First-principles data

We ran DFT (r2SCAN) on an In atom (bonded to 6 O; 2.40 Å from the defect) at an O vacancy (charge +2; the missing O was bonded to 3 In and 1 Ga; nearest metals In at 2.2 Å, Ga at 2.2 Å, In at 2.4 Å, In at 2.9 Å and Zn at 3.5 Å) in amorphous InGaZnO4 (remark: not checked against measurements; a learned potential made the glass; without the cell's charged background, about 0.2 eV higher per unit of positive charge; with the core hole its sign may differ) and found that its In 1s binding energy shift in the initial-state approximation, relative to the In mean in the pristine film is -0.05 eV and its initial-state ΔBE(In 1s) vs. the same atom without the defect is -0.14 eV.
When an In atom (bonded to 6 O; 3.36 Å from the defect) at interstitial H (charge -1; as H on metal; nearest metals In at 1.9 Å, In at 2.0 Å, Ga at 2.8 Å, Ga at 3.2 Å and In at 3.4 Å) in amorphous In-Ga oxide (In:Ga = 3:1) is calculated with DFT (r2SCAN) (remark: not checked against measurements; a learned potential made the glass; usually not the lowest form at this charge; without the cell's charged background, about 0.2 eV higher per unit of positive charge; with the core hole its sign may differ), the In 1s binding energy shift in the initial-state approximation, relative to the In mean in the pristine film is -0.12 eV and the initial-state ΔBE(In 1s) vs. the same atom without the defect is -0.05 eV.
When an In atom (bonded to 6 O; 3.14 Å from the defect) at an O vacancy (charge +2; the missing O was bonded to 4 In; nearest metals In at 2.3 Å, In at 2.5 Å, In at 2.5 Å, In at 2.6 Å and In at 3.1 Å) in amorphous In2O3 is calculated with DFT (r2SCAN) (remark: not checked against measurements; a learned potential made the glass; without the cell's charged background, about 0.2 eV higher per unit of positive charge; with the core hole its sign may differ), the In 1s binding energy shift in the initial-state approximation, relative to the In mean in the pristine film is 0.36 eV and the initial-state ΔBE(In 1s) vs. the same atom without the defect is 0.04 eV.
We ran DFT (r2SCAN) on an In atom (bonded to 6 O; 3.62 Å from the defect) at an O vacancy holding one H (charge -1; as H on metal; the missing O was bonded to 3 In and 1 Ga; nearest metals Ga at 1.4 Å, In at 2.0 Å, In at 2.5 Å, In at 3.6 Å and Ga at 3.9 Å) in amorphous indium gallium zinc oxide with an atomic ratio of In:Ga:Zn = 3:1:1 (remark: not checked against measurements; a learned potential made the glass; metals trap two of the electrons, and in HSE06 such forms are almost never as stable as charge +1; without the cell's charged background, about 0.2 eV higher per unit of positive charge; with the core hole its sign may differ) and found that its In 1s binding energy shift in the initial-state approximation, relative to the In mean in the pristine film is -0.02 eV and its initial-state ΔBE(In 1s) vs. the same atom without the defect is 0.24 eV.
We ran DFT (r2SCAN) on an In atom (bonded to 5 O; 3.36 Å from the defect) at interstitial H (charge +1; as a hydroxyl; nearest metals Ga at 2.3 Å, In at 2.4 Å, Ga at 2.5 Å, Ga at 2.8 Å and In at 3.0 Å) in amorphous indium gallium zinc oxide with an atomic ratio of In:Ga:Zn = 2:1:1 (remark: not checked against measurements; a learned potential made the glass; without the cell's charged background, about 0.2 eV higher per unit of positive charge; with the core hole its sign may differ) and found that its In 1s binding energy shift in the initial-state approximation, relative to the In mean in the pristine film is 0.10 eV and its initial-state ΔBE(In 1s) vs. the same atom without the defect is 0.08 eV.
We ran DFT (r2SCAN) on an In atom (bonded to 5 O and 1 H; to 5 O without the defect; 1.83 Å from the defect) at an O vacancy holding one H (charge -1; as H on metal; the missing O was bonded to 3 In and 1 Zn; nearest metals Zn at 1.7 Å, In at 2.1 Å, In at 2.4 Å, In at 2.5 Å and In at 3.5 Å) in amorphous indium gallium zinc oxide with an atomic ratio of In:Ga:Zn = 3:1:2 (remark: not checked against measurements; a learned potential made the glass; it may ionize in a larger cell; metals trap two of the electrons, and in HSE06 such forms are almost never as stable as charge +1; without the cell's charged background, about 0.2 eV higher per unit of positive charge; with the core hole its sign may differ) and found that its In 1s binding energy shift in the initial-state approximation, relative to the In mean in the pristine film is -0.15 eV and its initial-state ΔBE(In 1s) vs. the same atom without the defect is -0.10 eV.
We ran DFT (r2SCAN) on an In atom (neighbours O at 2.10, 2.21, 2.22 and 2.28 Å; H at 1.77 Å; nearest metal Ga at 3.29 Å; 1.77 Å from the defect) at interstitial H (charge -1; as H on metal; nearest metals In at 1.8 Å, Ga at 2.7 Å, In at 2.8 Å, Ga at 2.9 Å and Ga at 3.1 Å) in amorphous ternary oxide containing indium and gallium in a mole ratio of 1 to 1 (remark: not checked against measurements; a learned potential made the glass; usually not the lowest form at this charge; without the cell's charged background, about 0.2 eV higher per unit of positive charge; with the core hole its sign may differ) and found that its In 1s binding energy shift in the initial-state approximation, relative to the In mean in the pristine film is -0.11 eV and its initial-state ΔBE(In 1s) vs. the same atom without the defect is -0.18 eV.